DFT results

At the DD-PBE0 on HSE06 geometries level, the Ti_{Hf}-Lu_{Hf} complex in monoclinic HfO2 (charge +2, spin 3/2, about C1 symmetry, nucleus: O with 1 Ti at 1.83 Å, 1 Lu at 2.27 Å and 1 Hf at 2.32 Å, 2.55 Å from the atom with the most spin) (remark: the sign means little, as η is near 1) shows a ¹⁷O NQCC of 1.97 MHz.
According to r²SCAN on HSE06 geometries, Re on Al's site in α-Al2O3 (R-3c) (charge -1, spin 1/2, about C1 symmetry, nucleus: O with 3 Al at 1.79 to 1.94 Å and 1 Re at 2.08 Å, 2.08 Å from the atom with the most spin) has a ¹⁷O NQCC of 2.58 MHz and a spin-up minus spin-down electron count in the atom's Voronoi cell of 0.051 electrons.
According to r²SCAN on HSE06 geometries, the H_{i}-Ta_{Hf} complex in ordered Hf0.5Zr0.5O2 (Pc) (polar orthorhombic phase, Hf and Zr in alternate (001) planes, charge -1, spin 1/2, about C1 symmetry, nucleus: O with 2 Zr at 2.05 to 2.16 Å, 1 Hf at 2.06 Å and 1 Ta at 2.75 Å, 2.75 Å from the atom with the most spin) has a ¹⁷O NQCC of -1.18 MHz and a spin-up minus spin-down electron count in the atom's Voronoi cell of 0.011 electrons.